[r²SCAN molecular dynamics] rearranged form of bare β-Si3N4(0001), one impact of a neutral 25 eV He atom, incident along the normal, on a line that passes 1.78 Å from N 0.8 Å below the top and 0.46 Å from Si 1.9 Å below the top, slab at 0 K (remark: the pseudopotentials make the closest collision's repulsion too low; one trajectory, not a mean): kinetic energy of the retained atoms at the end of the 106 fs run = 3.37 eV, potential energy change at the end of the simulation (106 fs) = 3.05 eV, total energy absorbed by the damping that represents the bulk at the final time of 106 fs = 2.08 eV
[r²SCAN molecular dynamics] bare Ru(0001), one impact of a neutral 5 eV Cl atom, incident along the normal, aimed at a point 0.1 Å from the highest Ru atom, on a line that passes 0.10 Å from Ru at the top and 1.48 Å from Ru 2.0 Å below the top, slab at 0 K (remark: one trajectory, not a mean): kinetic energy of the retained atoms at the end of the 409 fs run = 3.24 eV, potential energy change at the end of the simulation (409 fs) = -0.49 eV, total energy absorbed by the damping that represents the bulk at the final time of 409 fs = 2.27 eV